First-principles data

regular hafnium-oxygen bond near the interface of amorphous HfO₂ on amorphous InGaZnO₄, 2.3 Å into the amorphous HfO2 from interface 1, total charge 0, reaction: Hf-O + H2 → Hf-H + H-O
functional: HSE
remark: one path at one site in one model; not checked against measurements
energy of the initial state with respect to the neutral site plus free H₂: 1.40 eV
energy of the transition state with respect to the neutral site plus free H₂: 1.77 eV
FS energy referenced to the separated reactants, neutral site and gas-phase H₂: 1.32 eV

amorphous InGaZnO₄ with a low mass density of 5.53 g cm⁻³, O atom (bonded to 4 In; 3.25 Å from the defect) at an O vacancy (charge 0; the missing O was bonded to 2 In and 2 Zn; nearest metals In at 1.6 Å, In at 1.9 Å, Zn at 2.4 Å, Zn at 3.1 Å and Ga at 3.6 Å)
functional: LAK on r2SCAN geometries
remark: such values missed their lab check; a learned potential made the glass
C_Q(¹⁷O): -1.02 MHz

monoclinic tungsten oxide (WO₃) in P2₁/c, arsenic dopant on a tungsten site (AsW)
functional: HSE
remark: this charge state isn't settled
d_min(As–O), q = +3: 1.64 Å
off-center distance of the As dopant, charge state +3: 0.71 Å
d_min(As–O), q = +2: 1.67 Å
off-center distance of the As dopant, charge state +2: 0.76 Å
d_min(As–O), q = -1: 1.71 Å
off-center distance of the As dopant, charge state -1: 0.03 Å

gaseous SiCl(NH2)3⁺, doublet, cation of: triaminochlorosilane
functional: ωB97X-D3(BJ)
∠(N–Si–N)_max: 110 deg

NbP in I41md
functional: PBEsol + non-self-consistent spin-orbit coupling on rescaled r2SCAN geometries
remark: not checked against measurements
area-normalized bulk ballistic conductance G_bal/A along [11̄0] at room temperature: 0.0645 ×10¹⁵ S/m²

gas-phase dissociation BCpCl2 → BCpCl + Cl
functional: PBE0-D3(BJ)//ωB97X-D3(BJ)
remark: not checked against measurements
bond dissociation energy (BDE) at 0 K: 4.78 eV

a-InGaZnO (In:Ga:Zn = 3:2:1), O atom (bonded to 1 In, 1 Ga and 1 Zn; 3.26 Å from the defect) at interstitial H (charge -1; as H on metal; nearest metals Zn at 1.8 Å, In at 1.9 Å, Ga at 2.9 Å, Zn at 3.1 Å and In at 3.1 Å)
functional: LAK on r2SCAN geometries
remark: such values missed their lab check; a learned potential made the glass; usually not the lowest form at this charge
C_Q(¹⁷O): 5.09 MHz

a-Ta₂O₅ (4.7 OH/nm²), full inhibitor layer of acetylacetone (enol) (bound by Hacac + OH* → C5H7O2* + H2O), surface cell area 1.27 nm², 3.1 molecules nm⁻²
functional: HSE06-D3(BJ)//r2SCAN+rVV10
remark: r2SCAN+rVV10 missed its lab check on layers' densities and losses; one patch of a glass that a learned potential made; the slab has a lower form
average reaction energy per molecule: -0.44 eV
reaction energy of putting back the most weakly held molecule: -0.02 eV

H2 adsorbed on Ru(0001) precovered with 1.9 PhEt per nm², 1.59 nm² cell, PhEt: ethylbenzene
functional: rev-vdW-DF2
remark: this method missed its lab check on clean surfaces; an adsorbed state may be short-lived
adsorption energy E_ads (negative = bound): -0.42 eV

amorphous SiO2 with 4.1 OH per nm², reaction [C2H3O2]* + MoO2Cl2 → Cl* + [C2H3O2]MoO2Cl at a full inhibitor layer of acetic acid (bound by AcOH + OH* → C2H3O2* + H2O; 3.4 per nm²), 1.45 nm² cell
functional: r2SCAN+rVV10
remark: not checked against measurements; one patch of a glass that a learned potential made; the slab has a lower form
ΔE, separated reactants → separated products: 0.30 eV

cubic RuAl intermetallic in Pm3̄m, W substituting for Ru at the (112) antiphase boundary, R = 1/2[111̄], after in-plane sliding away from the ideal structure
functional: PBEsol on r2SCAN geometries
remark: not checked against measurements
segregation energy at the site closest to the fault plane (negative = bound): -1.099 eV

Ge–Ge scission by F⁻ in aqueous media (germanium modeled as the GeH(GeH₃)(OH)–GeH₃ cluster), with 3 extra water molecules treated explicitly, 1 mol L⁻¹ etchant, direct pathway involving no adduct
functional: PBE0-D3(BJ)/SMD//B3LYP-D4
remark: this method missed its lab check; the change with temperature is unreliable; ωB97M-V's barriers for Ge and SiGe are far above those from measured etch rates
log10 of the Eyring rate constant per bond (s⁻¹) at 80 °C and 1 M etchant: -7.0